Within DSH, C2H5AsO2 (P1) (at 4 GPa) is found to have a calculated minimum direct band gap of 7.020 eV.
Fe3Si4 (iron silicide) (C2/m, #12) (spins ferromagnetic) was studied in DFT (LDA), where its net magnetic moment μ equals 0.42 μB per atom.
A freestanding sheet of Mo2S2SeTe was studied in r2SCAN+rVV10 (remark: doubtful), where its E_vac − E_VBM equals 5.89 eV.
Within DFT-r2SCAN, intermetallic FePd4Ni4 (C2/m, #12) (-1% biaxial strain in the (100) plane) is found to have a net magnetic moment μ of 0.88 μB per atom.
Within r2SCAN-L, intermetallic MnAl (Pm-3m, #221) (+0.5% biaxial strain in the (110) plane) is found to have a near-Fermi-level density of states (DOS, window half-width ≈ 0.2 eV) of 0.994 states/eV per atom, an average electron speed at the Fermi level of 2.687 10⁵ m/s, a spin polarization near the Fermi level of -77.51 %, a highest spin moment of any atom of 1.993 μB, a strain energy per atom of -2.233 meV atom⁻¹ and a direction-averaged in-plane stress σip (positive for tension) of 1.175 GPa. Experiment gives unstrained MnAl (τ, P4/mmm) an ordered moment of 1.94 μB (for Mn).
Within r2SCAN0, MgZnSnO4 (magnesium zinc tin oxide) (Cm, #8) is found to have a calculated energy band gap of 4.68 eV.
CaMgPH (P63mc, #186) was studied in MACE-MPA-0 (machine-learned potential), where its bulk modulus B equals 55 GPa.
intermetallic Cr8Ir (I4/mmm, #139) (+3% uniaxial strain along [001]) was studied in PET-OMat-S (machine-learned potential), where its strain energy per atom equals 10.09 meV atom⁻¹ and its longitudinal stress in uniaxial tension (+) or compression (−) equals 8.618 GPa.
intermetallic RuCo2NiAl4 (P4/mmm, #123) was studied in SevenNet-0 (machine-learned potential), where its shear modulus (VRH average) equals 54.37 GPa, its Hill-averaged Young's modulus equals 148.9 GPa, its C11 equals 226.9 GPa, its C12 equals 170.9 GPa, its C13 equals 168.8 GPa and its C33 equals 237.3 GPa.
SeF6 (Im-3m) (at 6 GPa) was studied in MN15-L (remark: doubtful), where its hole effective mass (harmonic mean over directions) equals 4.475 m₀.
HfGe2Si3N8 (Cc, #9) was studied in GAM, where its calculated energy band gap equals 3.19 eV.
Within DFT-r2SCAN, wurtzite HgSe (P63mc) is found to have a volumetric mass density of 7.845 g/cm3, an avg. NN distance rNN of 2.676 Å, a unit cell dimension a of 4.372 Å, a c of 7.151 Å and a shortest distance between mercury and a neighbouring atom of 2.676 Å. When HgSe (sphalerite, F-43m) is measured, the density is 8.25 g/cm³.
Cu3Ag6In2 (C2/m) was studied in DFT-PBEsol, where its formation energy per atom equals 0.03 eV per atom.
Within B1WC, stannite Cu2CdGeTe4 (+2% uniaxial strain along [001]) is found to have a calculated minimum direct band gap of 0.617 eV.
Within r2SCAN+D3(BJ), CGa4Br6O (R3m, #160) (at 1 GPa) is found to have a volume of 27.2 Å³ per atom.
Within DFT-PBEsol, TcAgF6 (technetium silver fluoride) (R-3, #148) is found to have a near-Fermi-level density of states (DOS, window half-width ≈ 0.2 eV) of 1.696 states/eV per atom.
Within DFT-HSE06, intermetallic Zr4Au4AlGa3 (P-43m, #215) is found to have a unit cell dimension a of 6.262 Å, a volumetric mass density of 9.392 g/cm3, an avg. NN distance rNN of 2.706 Å, a minimum first-shell distance around Zr of 2.706 Å and a first-shell Zr bond distance (max.) of 2.730 Å.
TaTi5Pt2 (P-4m2) was studied in DFT-HSE06, where its formation energy per atom equals -0.69 eV per atom.
CuCd2AlTe4 (copper cadmium aluminum telluride) (I-42m, #121) was studied in DFT-r2SCAN, where its shear modulus (VRH average) equals 19.14 GPa, its Hill-averaged Young's modulus equals 50.61 GPa, its C11 equals 62.95 GPa, its C12 equals 38.41 GPa and its C13 equals 39.79 GPa.
Within HISS, intermetallic CoCu4Ag4 (I4/mmm, #139) (remark: not the ground state) is found to have a near-Fermi-level density of states (DOS, window half-width ≈ 0.2 eV) of 0.208 states/eV per atom, a spin polarization near the Fermi level of -5.47 % and a highest spin moment of any atom of 1.999 μB.
Nb4Ga2BC (P312) was studied in MACE-MPA-0 (machine-learned potential), where its formation energy per atom equals -0.53 eV per atom.
Within DFT-PBEsol, Rh3Zn2Sb (rhodium zinc antimonide) (P-3m1, #164) (-2.4% uniaxial strain along [11-20]) (remark: doubtful: the k-mesh, or the interpolation on it, may be too coarse) is found to have a longitudinal stress in uniaxial tension (+) or compression (−) of -0.211 GPa.
HfTi3O8 (hafnium titanium oxide) (P422, #89) (on the lattice of HfZr3O8) was studied in DFT-PBEsol, where its median of the energy distribution of optical transitions equals 5.274 eV.
MoNbSeTe3 (P3m1, #156) was studied in optB86b-vdW, where its near-Fermi-level density of states (DOS, window half-width ≈ 0.4 eV) equals 0.525 states/eV per atom, its spin polarization near the Fermi level equals -2.82 % and its highest spin moment of any atom equals 0.281 μB.
Within DFT-r2SCAN, MnWC2 (manganese tungsten carbide) (P63/mmc, #194) is found to have a polycrystalline Poisson's ratio ν (Hill average) of 0.200, a longitudinal sound velocity vl (polycrystalline) of 7.940 km/s, a shear sound speed (polycrystalline) of 4.861 km/s and a Debye temperature (elastic) of 760.0 K.
Na2UO4 (Pbam) (+3% shear strain between [100] and [010]) was studied in DFT-r2SCAN (remark: without LO-TO splitting), where its maximum zone-center phonon frequency (no LO-TO splitting) equals 761 cm⁻¹.
Within DFT-r2SCAN, double perovskite NaLa2TaO6 is found to have a CBM effective mass of 2.44 m₀.
Within DFT-PBEsol, In3Al2AsSb4 (C2, #5) is found to have a calculated energy band gap of 0.28 eV.
intermetallic Fe6Co2MnNi (I4mm, #107) (I4mm order with 71% unlike pairs) was studied in MEAM (force field), where its volume equals 11.7 Å³ per atom.
intermetallic Ag8Ni (I4/mmm, #139) was studied in MVS, where its near-Fermi-level density of states (DOS, window half-width ≈ 0.2 eV) equals 0.322 states/eV per atom.
MgCuZn2O4 (magnesium copper zinc oxide) (I-42m, #121) was studied in DFT-PBEsol, where its volumetric mass density equals 5.011 g/cm3, its avg. NN distance rNN equals 1.965 Å, its unit cell dimension a equals 4.505 Å, its c equals 9.229 Å and its ⟨dNN⟩ (Cu site, 4-fold coordination) equals 1.972 Å.
Within mBEEF, Nb3Co3Ge2Si (P-62m) is found to have a net magnetic moment μ of 0.22 μB per atom.